formula	symmetry	functional	remark	hole mass (harmonic mean over directions) [m_e]
PoTe3Cl4	Cm	r²SCAN+D3(BJ)-ATM	doubtful	1.862